Simulation summary

formula	space group	system	functional	result
wurtzite-derived Mg$_2$SbN$_3$	-	(100) face	r²SCAN	surface energy 1.41 J/m2
rhombohedral RbBO$_2$ (rubidium metaborate)	#167	silicon dopant on a boron site	the study of a defect in HSE06 (on r²SCAN's structures)	dopant donor level below the conduction-band bottom, by HSE06 2.96 eV; defect's acceptor level by HSE06, above the valence-band top 4.21 eV; defect's deepest level by HSE06, from the nearer band edge 2.76 eV
tetragonal ordered In$_{0.25}$Al$_{0.75}$N	#121	-	HSE06	theoretical band gap 3.76 eV
monoclinic TiSi$_5$O$_{12}$	#5	hydrogen at an interstitial site	the study of a defect (r²SCAN, against HSE06's band edges)	defect's formation energy in mid-gap, under the growth that favours it 1.01 eV
orthorhombic Cu$_2$FeS$_3$	#44	-	r²SCAN	volume 17.8 Å³/atom
K3Cu3Nb2O2Te6	I213	-	r²SCAN	formation energy -1.02 eV/atom
BeRh2O4	Pnma	-	HSE06	theoretical band gap 2.83 eV
orthorhombic Mg$_2$HgS$_3$	#36	(310) face	r²SCAN+rVV10	surface energy 0.58 J/m2